Simulation summary

Task: estimate the TASK result for tetragonal Zn₂SbBr in P-4m2.
Answer: calculated band-gap energy 2.3 eV

Q: What does DFT-LDA give for tetragonal Al₂CO in P-4m2 (-2% biaxial strain parallel to (001))?
A: The calculated direct gap Eg,dir is 1.045 eV.

Task: estimate the PET-MAD-S 1.6 (machine-learned potential) result for Ir3Al5 in P2/m.
Answer: E_f -0.6 eV per atom

Task: estimate the DFT (PBEsol) result for infinite-layer CaCuO₂.
Answer: highest Gamma-point phonon wavenumber of the calculated cell 599.0 cm^-1

Task: estimate the r2SCAN meta-GGA result for monoclinic InGaAlN₃ in Cm.
Answer: crystal density 5.719 g/cm³, mean nearest-neighbour distance 1.941 Å, lattice parameter a 10.84 Å, cell length b 3.246 Å, cell length c 4.626 Å and angle between the a and c axes of the conventional cell 115.3 °

Q: What does DFT (PBEsol) give for rhombohedral BaLaScHfO₆ in R3?
A: The E_f is -3.4 eV per atom.

Q: What does HSE06 hybrid DFT give for tetragonal ordered AuIn₀.₅Ga₀.₅Te₂ in I-42m (constrained to the Ag₂InGaTe₄ lattice)?
A: The calculated band-gap energy is 0.0 eV.

Q: What does r2SCAN meta-GGA give for tetragonal Ag₂HgPbTe₄ in I-42m?
A: The lattice parameter a is 6.554 Å, the cell length c is 12.98 Å, the crystal density is 6.757 g/cm³ and the mean nearest-neighbour distance is 2.799 Å.

Q: What does DFT-LDA give for tetragonal TiMo₃ in P4/mmm?
A: The volume is 15 Å3/atom.

Q: What does r2SCAN meta-GGA give for rhombohedral ordered Mg₀.₂₅Cd₀.₇₅Se₀.₂₅S₀.₇₅ in R3m?
A: The total (electronic + ionic) dielectric constant is 8.

Q: What does HSE06 hybrid DFT give for Au2CuSb2Sn in R3m?
A: The calculated band-gap energy is 0.0 eV.

Task: estimate the PET-MAD-S 1.6+D3(BJ) (machine-learned potential) result for orthorhombic RbHg₂InSe₄ in I222 (remark: without LO-TO splitting).
Answer: ω_max(Γ) 242 cm^-1

Q: What does WC give for rhombohedral Ga₂Al₃PBi₄ in R3m?
A: The density of states N(E) averaged over approximately EF ± 0.2 eV is 0.057 states/eV per atom.

Task: estimate the PET-MAD-S 1.6 (machine-learned potential) result for tetragonal MgZr₂Cu in P4mm.
Answer: E_f 0.0 eV per atom

Q: What does SevenNet-l3i5 (machine-learned potential) give for rhombohedral LaAuO₂ in R-3m?
A: The volume is 20 Å3/atom.

Task: estimate the HISS result for tetragonal Cs₂MgI₂Cl₂ in I4/mmm.
Answer: volume 37 Å3/atom